First-principles data

With LDA, we obtain for barium carbonate (0 0 1) in Pnma, no. 62 (8.9 Å film) an electron affinity of 0.8 eV.
With PBEsol, we obtain for the Ti_In defect (site 2 of 2) in GaIn3P4 in Amm2, no. 38 (1 in 12) a net spin moment of the cell of 0.926 μB and a largest spin moment on one atom of 0.553 μB.
With PBE, we obtain for Zn5SSe4 (11-20) in R3m, no. 160 (8.0 Å film) an ionization energy of 5.8 eV.
Calculations on rock-salt sodium fluoride in Fm-3m, no. 225 with r²SCAN yield a mean electron effective mass of 0.57 m_e.